Computed values

* La4PdIn12 (space group #229): DFT (r2SCAN) bulk modulus B 62 GPa
* Ba2YIn2Bi4 (space group #12): r²SCAN+rVV10 bulk modulus B 33 GPa
* Zr3RuAl3Si2 (space group #189): DFT (r2SCAN) bulk modulus B 144 GPa
* VTe4O12 (space group #1): DFT (r2SCAN) bulk modulus B 58 GPa
* BaMgSn (space group P4/nmm): DFT (r2SCAN) bulk modulus B 33 GPa
* Rh8SnSb2 (space group Immm): DFT (r2SCAN) bulk modulus B 197 GPa
* BiNbO4 (space group #52): DFT (r2SCAN) bulk modulus B 88 GPa
* TmCrO4 (space group #98): r²SCAN+U bulk modulus B 150 GPa
* Y3Pt2Si2 (space group #63): DFT (r2SCAN) bulk modulus B 116 GPa
* CaY2AlN (space group #123): DFT (r2SCAN) bulk modulus B 81 GPa
* YNbGe (space group #129): DFT (r2SCAN) bulk modulus B 107 GPa
* Ir2TaGa (space group #139): DFT (r2SCAN) bulk modulus B 278 GPa
* Y2SbAs (space group #194): r²SCAN+rVV10 bulk modulus B 74 GPa
* CuCrHfSe4 (space group #74): DFT (r2SCAN) bulk modulus B 77 GPa
* La3Pd8Ag (space group #160): DFT (r2SCAN) bulk modulus B 109 GPa
* Rb2AgTaS4 (space group Fddd): r²SCAN+rVV10 bulk modulus B 20 GPa